Crystal	Space group	System	Functional	Remark	Result	experiment
GaAg₂GeTe₄	I4̄, #82	-	r²SCAN	-	cell parameter a 6.404 Å; lattice parameter c 12.43 Å	-
Bi3Te2Se	P-3m1	In substituting for Bi (site 2 of 3), 1 in 18	r²SCAN+rVV10	-	cell parameter a 4.333 Å; lattice parameter c 24.40 Å; average distance from the impurity site to the 6 nearest atoms 2.942 Å; change in average atomic volume -0.699 %	-
ordered HfS₀.₂Se₁.₈	Cm, #8	-	r²SCAN+D3(BJ)	-	cell parameter a 32.29 Å; b 3.736 Å; lattice parameter c 6.178 Å; theoretical density 7.287 g/cm3; nearest-neighbor distance averaged over all atoms 2.633 Å; conventional unit cell angle β 90.10 °	-
Mg₂HgTe₂Se	P3m1, #156	-	GGA-PBEsol	-	cell parameter a 4.483 Å; lattice parameter c 10.90 Å; theoretical density 5.104 g/cm3; nearest-neighbor distance averaged over all atoms 2.688 Å; mean Te–neighbor distance (4 nearest neighbors) 2.774 Å	-
Ti-Rh compound TiRh₃	Pm3̄m, #221	substitutional Lu impurity at the Ti site, 25% Lu	r²SCAN	-	cell parameter a 3.861 Å; average distance from the impurity site to the 12 nearest atoms 2.796 Å; change in average atomic volume 3.227 %	-
cubic perovskite MoBaO₃	Pm3̄m, #221	substitutional Se impurity at the Mo site, 1 in 8	r²SCAN	-	cell parameter a 4.047 Å; change in average atomic volume 0.697 %	-
Sc-Cu-Ga compound Sc₃Cu₂Ga₃	Cmcm, #63	substitutional Ge impurity at the Ga site (10-fold site), 1 in 18	r²SCAN	-	cell parameter a 4.111 Å; b 9.886 Å; lattice parameter c 13.60 Å; average distance from the impurity site to the 10 nearest atoms 2.770 Å; change in average atomic volume -0.083 %	-
orthorhombic Cu₃AsS₄	-	substitutional Ti impurity at the As site, 1 in 4	r²SCAN	-	cell parameter a 7.374 Å; b 6.401 Å; lattice parameter c 6.152 Å; average distance from the impurity site to the 4 nearest atoms 2.289 Å; change in average atomic volume 0.315 %	-
huanzalaite (magnesium wolframate)	-	substitutional Rh impurity at the Mg site, 1 in 4	r²SCAN	-	cell parameter a 4.683 Å; b 5.724 Å; lattice parameter c 4.932 Å; average distance from the impurity site to the 6 nearest atoms 2.105 Å; change in average atomic volume 0.809 %	-
calcium magnesium zinc oxide CaMg₆ZnO₈	P4/mmm, #123	-	r²SCAN	-	cell parameter a 4.322 Å; lattice parameter c 8.556 Å	-
lanthanum copper selenide LaCuSe₂	P2₁/c, #14	substitutional P impurity at the Se site (5-fold site), 12.5% P	r²SCAN	-	cell parameter a 6.876 Å; b 7.614 Å; lattice parameter c 7.127 Å; mean shortest interatomic distance from the doping site 2.251 Å; change in average atomic volume -0.968 %	-
RhBaSbO₆	P312, #149	substitutional S impurity at the O site, 5.56% S	r²SCAN	-	cell parameter a 5.318 Å; lattice parameter c 5.820 Å; average distance from the impurity site to the 2 nearest atoms 2.352 Å; change in average atomic volume 2.566 %	-
Ir-Ag-Cu-Al compound IrAg₂CuAl₄	P3m1, #156	-	r²SCAN	-	cell parameter a 4.226 Å; lattice parameter c 8.126 Å	-
Sn₂Zr₂SSe₇	P3m1, #156	substitutional Al impurity at the Sn site (next to 6 Se), 12.5% Al	r²SCAN+D3(BJ)	-	cell parameter a 3.760 Å; lattice parameter c 24.66 Å; average distance from the impurity site to the 6 nearest atoms 2.593 Å; change in average atomic volume -1.149 %	-
Ti₂Hf₃Se₉Te	P3m1, #156	-	r²SCAN+D3(BJ)	-	cell parameter a 3.696 Å; lattice parameter c 31.04 Å	-
Ni6PtGe4	P3m1	Sb substituting for Ge (site 1 of 4), 1 in 12	r²SCAN	-	cell parameter a 3.930 Å; lattice parameter c 10.97 Å; average distance from the impurity site to the 7 nearest atoms 2.667 Å; change in average atomic volume 1.747 %	-
Pt-Sn compound Pt₅Sn₂	P4/mmm, #123	substitutional Au impurity at the Pt site (12-fold site), 1 in 20	r²SCAN	-	cell parameter a 4.044 Å; lattice parameter c 7.556 Å; average distance from the impurity site to the 12 nearest atoms 2.857 Å; change in average atomic volume 0.536 %	-
CaIrO3-type magnesium metasilicate	-	substitutional Pt impurity at the Si site, 25% Pt	HSE	-	cell parameter a 2.777 Å; b 9.179 Å; lattice parameter c 6.762 Å; average distance from the impurity site to the 6 nearest atoms 1.985 Å; change in average atomic volume 6.633 %	-
lanthanum molybdenum oxide LaMoO₄	C2/c, #15	-	r²SCAN	-	cell parameter a 7.207 Å; b 11.57 Å; lattice parameter c 5.151 Å	-
Nb-Rh-Au compound Nb₆RhAu	Pm3̄, #200	-	r²SCAN	-	cell parameter a 5.182 Å	-
MnGaAl	Amm2	Fe substituting for Mn, 1 in 12	r²SCAN	-	cell parameter a 4.302 Å; b 5.248 Å; lattice parameter c 8.601 Å; average distance from the impurity site to the 10 nearest atoms 2.531 Å; change in average atomic volume -0.341 %	-
strontium iridium oxide SrIr₂O₆	P3̄1m, #162	-	r²SCAN	-	cell parameter a 5.306 Å; lattice parameter c 5.200 Å; theoretical density 7.441 g/cm3; nearest-neighbor distance averaged over all atoms 2.030 Å	-
RbKZnGe	Amm2	-	r²SCAN	-	cell parameter a 6.236 Å; b 10.72 Å; lattice parameter c 7.871 Å	-
ilmenite-type nickel titanium trioxide	-	substitutional Pt impurity at the Ni site, 1 in 8	r²SCAN	not the ground state	cell parameter a 5.033 Å; lattice parameter c 13.85 Å; average distance from the impurity site to the 6 nearest atoms 2.178 Å; change in average atomic volume 2.020 %	-
HfTe₅ (hafnium pentatelluride)	Cmcm, #63	substitutional W impurity at the Hf site, 1 in 6	r²SCAN+rVV10	-	cell parameter a 3.938 Å; b 14.67 Å; lattice parameter c 13.77 Å; average distance from the impurity site to the 8 nearest atoms 2.848 Å; change in average atomic volume -1.194 %	-
titanium cobalt silicide TiCoSi₄	R3̄m, #166	substitutional Ge impurity at the Si site (6-fold site), 1 in 16	r²SCAN	-	cell parameter a 3.634 Å; lattice parameter c 22.92 Å; average distance from the impurity site to the 6 nearest atoms 2.420 Å; change in average atomic volume 0.817 %	-
hafnium telluride Hf₅Te₄	I4/m, #87	substitutional Ir impurity at the Hf site (13-fold site), 1 in 15	GGA-PBEsol	-	cell parameter a 10.57 Å; lattice parameter c 3.752 Å; average distance from the impurity site to the 13 nearest atoms 3.204 Å; change in average atomic volume -0.145 %	-
Al₂In₃AsSb₄	I4̄m2, #119	-	HSE	-	cell parameter a 4.458 Å; lattice parameter c 31.37 Å; theoretical density 5.115 g/cm3; nearest-neighbor distance averaged over all atoms 2.705 Å; minimum atomic pair distance r_min 2.570 Å	-
R-phase bismuth iron oxide	-	substitutional Ta impurity at the Bi site, 1 in 8	r²SCAN	-	cell parameter a 5.546 Å; average distance from the impurity site to the 6 nearest atoms 2.030 Å; change in average atomic volume -0.509 %	-
C40 CrSi2	P6222	-	GGA-PBEsol	-	cell parameter a 4.366 Å; lattice parameter c 6.315 Å	a = 4.424, c = 6.347 Å (single crystal, XRD)
Sc-Nb-Pt compound Sc₂NbPt₉	P4/mmm, #123	substitutional Ni impurity at the Pt site (site 2 of 4), 1 in 18	r²SCAN	-	cell parameter a 3.962 Å; lattice parameter c 11.90 Å; average distance from the impurity site to the 12 nearest atoms 2.772 Å; change in average atomic volume -1.032 %	-
Ca-Sc-Zn compound CaSc₂Zn₉	C2/m, #12	-	r²SCAN	-	cell parameter a 9.135 Å; b 5.274 Å; lattice parameter c 8.887 Å	-